DFT results

CsKPa2Si4O14 [Amm2] by r2SCAN -> theoretical density 4.28 g/cc, formation energy with respect to competing phases -19 meV per atom, E_coh per atom 6.51 eV per atom
monoclinic NHCl4 [Cm] by r²SCAN+D4 -> theoretical density 2.03 g/cc
tetragonal AgGaSnSe4 [I-4] by r²SCAN+rVV10 -> theoretical density 5.44 g/cc, formation energy with respect to competing phases 11 meV per atom, E_coh per atom 3.40 eV per atom; vs experiment: AgGaSnSe4 (tetragonal): density 5.419 g/cm³ (calculated from X-ray cell)
orthorhombic Rb2NaNiO3 [Amm2] by r2SCAN -> theoretical density 3.95 g/cc, formation energy with respect to competing phases 114 meV per atom, E_coh per atom 3.46 eV per atom